Calculated properties

Formula & Symmetry & Case & Theory & Result \\
\hline
platinum beryllium boride (Pt$_2$BeB$_2$) & I4/mmm, no. 139 & - & PBE & E$_f$ -0.2 eV atom⁻¹ \\
Si: the Si(001) surface with 1 B, 1 Cl and 2 H added, structure c679ed & - & - & PBEsol & E$_{rel}$ (start = 0) -1.87 eV \\
Mg-MOF-74 with Ni substituted at 3 of the six metal sites and F on the linker rings & - & - & PBE-D3 & binding energy E$_b$ of adsorbed PH$_3$ 96.3 kJ/mol; binding energy E$_b$ of adsorbed CO$_2$ 44.2 kJ/mol; ρ$_{calc}$ 1.18 g/cm³; PLD 9.7 Å \\
scandium titanium nitride (ScTiN$_2$) & I4$_1$/amd, no. 141 & - & r2SCAN & net magnetic moment μ 0.0 μ_B/atom \\
Cu$_2$Al$_2$SeS$_3$ & C2, no. 5 & - & r2SCAN+rVV10 & E$_f$ -0.9 eV atom⁻¹ \\
crystal of GaAs grown at anion share 0.8 and a temperature of 750 °C, with beryllium doping of 10^17.5 per cm³ & - & - & HSE (33% exact exchange) defect energies in mass action & log₁₀ of the valence-band hole concentration in cm⁻³ 17.46; log10 concentration at the solubility limit (at./cm³) 19.37; supersaturation Δμ -0.768 eV \\
Cu(0.18% Zr) with Σ5(310) grain boundaries and 80 nm grain size & - & - & PBE with saddles & solute concentration within the grains 0.036 at%; energy change upon segregation ΔE$_{seg}$ -1.63 eV; log₁₀(τ/h) 6.35 \\
sodium copper antimonide (NaCu$_4$Sb$_2$) & R$\bar{3}$m, no. 166 & (0001) slab, differently terminated & r2SCAN & γ$_{surf}$ 0.5 J/m2 \\